## β-silicon nitride, substitutional zinc impurity at the silicon site (Zn_Si), q = -2, defect density 1×10²⁰ cm⁻³, RTA at 300 K, without phonon-carrier scattering
r²SCAN + T-matrix and Boltzmann transport results
remark: this method missed its lab check on dopants that give free carriers; the defect's scattering is probably a little low; may not be converged in the phonon mesh; this method makes the pure crystal's conductivity far too high
phonon frequency at 50% thermal conductivity accumulation: 2.6 THz
phonon MFP at 50% thermal conductivity accumulation: 560 nm